formula	system	method	remark	result
free-standing (100) slab of monoclinic (P21/c) ZrO2 with 6 cation layers	p(2×1) cell, clean slab	HSE06 on r2SCAN+rVV10 geometries	not checked against measurements	E_surf (mean of both faces) 1.62 J/m2; energy difference E − E_m (m: bulk monoclinic P21/c phase) 467.9 meV per cation; absolute vacuum-level difference between the two surfaces 0.00 eV
free-standing (-111) slab of monoclinic (P21/c) Hf0.5Zr0.5O2 with 5 cation layers	Hf and Zr on alternate atomic planes, top and bottom surfaces each with 1 × (2 Cl in place of one O) per 44 Å² cell	r2SCAN+rVV10	not checked against measurements	E_surf (mean of both faces, relative to the crystal and free HCl and H2O at 0 K) 0.61 J/m2; excess energy over the bulk monoclinic (P21/c) polymorph and free HCl and H2O molecules at 0 K 168.6 meV per cation; total-energy change per oxygen atom of the bare film replaced by 2 Cl, with uptake of HCl and release of H2O (exothermic if negative) -2.235 eV; absolute vacuum-level difference between the two surfaces 0.03 eV; ionisation potential shift relative to the clean slab (measured from the bulk valence band maximum, averaged over the two faces) 0.84 eV
substrate-free HfO2 film 6 cation layers thick, cut parallel to the (110) plane of the tetragonal P42/nmc crystal	2 O removed from each face of the 26 Å² slab cell with 2 F added for each one, indexed using cell edges of 3.6, 3.6 and 5.2 Å	r2SCAN on r2SCAN+rVV10 geometries	not checked against measurements; it may have no barrier to the lower form; only metastable	E_surf (mean of both faces, relative to the crystal and free HF and H2O at 0 K) -1.57 J/m2; excess energy over the bulk monoclinic (P21/c) polymorph and free HF and H2O molecules at 0 K -278.5 meV per cation; absolute vacuum-level difference between the two surfaces 0.00 eV